Calculated properties

[r2SCAN meta-GGA] HfTa2C2 (Immm), interstitial P: binding energy of one added P atom = 0.71 eV, volume that one added P atom takes up = 10.6 Å³, change of the cell's net moment with one P atom added = 0.00 μB
[r2SCAN+rVV10] Ge3TeS2 (P3m1, #156), (11-20) surface plane (remark: a learned potential puts a cut that couldn't be used 0.12 J/m² lower): semilocal electron affinity = 4.08 eV, semilocal ionisation energy = 4.66 eV
[r2SCAN+rVV10] SmCoC2 (Cc): formation energy = -0.38 eV per atom
[HSE06 hybrid DFT] Cu2BeGeTe4 (I-42m, #121): calculated band gap = 0.14 eV
[RPBE] CuGeAsSe (R3m, #160), (0001) surface plane: adsorption energy of O by RPBE = 1.12 eV
[r2SCANh] CaCo4O8 (C2/m): calculated least direct gap = 1.65 eV, density = 4.54 g/cm³, energy above competing phases = 39 meV/atom
[GGA-PBEsol] zirconium copper germanide (ZrCuGe) (Pnma, #62): magnetic moment = 0.00 μB per atom
[HSE06 hybrid DFT] Ba6Ga2O8(O2) (I4/m, #87): calculated least direct gap = 4.30 eV
[r2SCAN+rVV10] Dy2(CN2)NCl (Cmmm): formation energy = -1.66 eV per atom
[BEEF-vdW, on RPBE's structures] intermetallic NbPt2 (Immm, #71), (110) surface plane: adsorption energy of CO by BEEF-vdW = -1.07 eV
[r2SCANh] intermetallic RuGa3 (P42/mnm, #136): magnetic moment = 0.00 μB per atom
[r2SCAN meta-GGA] hafnium tantalum carbide (Hf5TaC6) (C2/m, #12): formation energy = -1.05 eV per atom